Simulation summary

r2SCAN with HSE06 band edges predicts that GaAs(001) contacted by ScGa₃ (remark: this method failed its lab check) has an n-type barrier height of 0.15 eV and a p-type barrier height of 1.08 eV.

r2SCAN+rVV10 with HSE06 band edges gives VSe₂/1L-SnSe₂ (remark: this method failed a lab check: a barrier's change between two contacts, against spectra) an n-type barrier height of 0.273 eV and a p-type barrier height of 1.162 eV.

r2SCAN+rVV10 with HSE06 band edges predicts that a tetragonal Ni₃P(110) contact on cubic GaN(110) (remark: this method failed a lab check: a barrier's change between two metals on one substrate) has an n-type barrier height of 1.09 eV and a p-type barrier height of 1.92 eV.

r2SCAN+rVV10 with HSE06 band edges gives a trigonal Co₂AlSi₂(0001) contact on tetragonal HfSiO₄(100) (remark: this method failed a lab check: a barrier's change between two metals on one substrate) an n-type barrier height of 2.28 eV and a p-type barrier height of 5.01 eV.

r2SCAN+rVV10 with HSE06 band edges gives a hexagonal YGa₂(101̄1) contact on monoclinic ScAl₃N₄(010) [wurtzite (11-20)] (remark: this method failed a lab check: a barrier's change between two metals on one substrate) an n-type barrier height of 2.09 eV and a p-type barrier height of 2.95 eV.

r2SCAN+rVV10 with HSE06 band edges gives a rhombohedral Y₂C(0001) contact on cubic ZnTe(110) (remark: this method failed a lab check: a barrier's change between two metals on one substrate) an n-type barrier height of 1.02 eV and a p-type barrier height of 1.02 eV.

r2SCAN+rVV10 with HSE06 band edges gives a Ru(0001)/LaOBr(001) stack an n-type barrier height of 1.56 eV.

r2SCAN with HSE06 band edges gives YPd3 on 3C-SiC(110) (remark: this method failed its lab check) an n-type barrier height of 0.57 eV and a p-type barrier height of 1.65 eV.

r2SCAN with HSE06 band edges predicts that Si(001) contacted by Lu₅Si₃, with interfacial Al (remark: this method failed its lab check) has an n-type barrier height of 0.19 eV and a p-type barrier height of 0.92 eV.

r2SCAN with HSE06 band edges predicts that α-Ga₂O₃(0001) contacted by AuSn (remark: this method failed its lab check) has an n-type barrier height of 1.55 eV and a p-type barrier height of 3.08 eV.

r2SCAN with HSE06 band edges gives Pt7Cu on AlSb(110) (remark: this method failed its lab check) an n-type barrier height of 0.95 eV and a p-type barrier height of 0.62 eV.

r2SCAN+rVV10 with HSE06 band edges predicts that an orthorhombic ZrPtGe(001) contact on orthorhombic Cu₃PSe₄(010) (remark: this method failed a lab check: a barrier's change between two metals on one substrate) has an n-type barrier height of 0.49 eV and a p-type barrier height of 0.58 eV.

r2SCAN+rVV10 with HSE06 band edges predicts that a cubic LaSe(100) contact on cubic GaSb(100) (remark: this method failed a lab check: a barrier's change between two metals on one substrate) has an n-type barrier height of 0.23 eV and a p-type barrier height of 0.39 eV.

r2SCAN+rVV10 with HSE06 band edges gives a cubic Ca(111) contact on hexagonal InGaO₃(0001) (remark: this method failed a lab check: a barrier's change between two metals on one substrate) an n-type barrier height of -0.33 eV and a p-type barrier height of 3.63 eV.

r2SCAN with HSE06 band edges predicts that GaN(0001) contacted by Hf₂Pd (remark: this method failed its lab check) has an n-type barrier height of 1.43 eV and a p-type barrier height of 1.72 eV.

r2SCAN+rVV10 with HSE06 band edges predicts that Fm-3m Pd(111) on Fd-3m Y2Ti2O7(110) (remark: this method failed a lab check: a barrier's change between two metals on one substrate) has an n-type barrier height of 1.54 eV and a p-type barrier height of 2.96 eV.

r2SCAN+rVV10 with HSE06 band edges gives an Ir(111)/polar orthorhombic hafnia-structured HfO₂(110) stack an n-type barrier height of 3.21 eV.

r2SCAN+rVV10 with HSE06 band edges predicts that a cubic Li(110) contact on rhombohedral MgAl₂Se₄(0001) (remark: this method failed a lab check: a barrier's change between two metals on one substrate) has an n-type barrier height of -0.16 eV and a p-type barrier height of 2.12 eV.

r2SCAN with HSE06 band edges predicts that AlGaN₂(0001̄) contacted by Ni₂In (remark: this method failed its lab check) has an n-type barrier height of 2.59 eV and a p-type barrier height of 1.59 eV.

r2SCAN with HSE06 band edges predicts that Si(001) contacted by Ir₂Si, with interfacial As (remark: this method failed its lab check) has an n-type barrier height of 0.60 eV and a p-type barrier height of 0.52 eV.

r2SCAN+rVV10 with HSE06 band edges predicts that an orthorhombic Cu₃Sn(100) contact on orthorhombic Zn₂PN₃(100) (remark: this method failed a lab check: a barrier's change between two metals on one substrate) has an n-type barrier height of 2.15 eV and a p-type barrier height of 2.06 eV.

r2SCAN+rVV10 with HSE06 band edges predicts that an orthorhombic FeAl₃Si₂(001) contact on rhombohedral NiCl₂(0001) (remark: this method failed a lab check: a barrier's change between two metals on one substrate) has an n-type barrier height of 1.18 eV and a p-type barrier height of 3.05 eV.

r2SCAN with HSE06 band edges gives VGe2 on 6H-SiC(000-1) (remark: this method failed its lab check) an n-type barrier height of 1.69 eV and a p-type barrier height of 1.22 eV.

r2SCAN+rVV10 with HSE06 band edges gives an orthorhombic RuB₂(100) contact on orthorhombic Ag₂BaSnS₄(010) (remark: this method failed a lab check: a barrier's change between two metals on one substrate) an n-type barrier height of 0.88 eV and a p-type barrier height of 0.45 eV.